DFT results

Ba2RhZn [#160] | r2SCAN+rVV10 | ε_1 at 633 nm: 0.96 | Im(ε) at 633 nm: 12
Ti3MoB4 [#6] | DFT-r2SCAN | ε_1 at 633 nm: 7.7 | Im(ε) at 633 nm: 22